When Cu6GaSn [P-6m2] is calculated with DFT (r2SCAN), the states at the Fermi level is 0.30 per eV per atom. We ran DFT (r2SCAN) on In3Nb4Ti2C3 [C2/c] and found that its states at the Fermi level is 0.34 per eV per atom. When PaCuCsS4 [P21/m] is calculated with r²SCAN+rVV10, the states at the Fermi level is 0.12 per eV per atom. We ran DFT (r2SCAN) on Rh4La2GeSb3 [P-4m2] and found that its states at the Fermi level is 0.50 per eV per atom.